Computed values

| Crystal | Symmetry | Case | Functional | Calculated Eg [eV] | measured |
|---|---|---|---|---|---|
| alpha-CdSO4 | Pmn21, orthorhombic | at 4 GPa | M06-SX | 6.09 | - |
| AlB2-type YSi2 | - | +1.6% uniaxial strain along [0001] | HSE06 | 0.00 | unstrained YSi2 (phase not stated): band gap = 0 eV (metallic, no gap) |
| 3R-NbSe2 | - | +1% biaxial strain in the (0001) plane | rVV10 | 0.00 | unstrained NbSe2 (2H, P63/mmc): band gap = 0 eV (a metal, no gap) |
| MgZrRu4 | F-43m, cubic | on the lattice of MgZrCo4 | PBEsol+SOC | 0.00 | - |
| LaPd4Ag2 | I4/mmm | - | PBEsol | 0.00 | - |
| Rb2LaBiS4 | P2/m | at 4 GPa | DSH | 3.20 | - |
| BiNbO4 | P2/c, monoclinic | - | GW (G0W0@HSE06) | 3.61 | BiNbO4 (phase not stated): band gap = 2.6 eV |
| NaC2N2Br | C2/m, monoclinic | - | r²SCAN | 5.26 | - |
| TaVCrRu | P4mm, tetragonal | - | HSE06 | 0.00 | - |
| BaSrO4 | Cmmm, orthorhombic | +1% biaxial strain in the (100) plane, other dimensions held | RS-DDH | 5.50 | - |
| SrAu2Zn | R-3m, rhombohedral | - | r²SCAN | 0.00 | - |
| Ba3La3YO9 | R3, rhombohedral | - | HSE06 | 4.33 | - |
| Na2CaMgAs2 | P-4m2 | - | TPSSh | 1.63 | - |
| HfV2S2Se3Te | Cm | - | HSE06+D3(BJ) | 0.00 | - |
| Ba2AuP | R-3m | - | WC | 0.58 | - |
| Ti6NbMoC4 | R3m | - | SOGGA | 0.00 | - |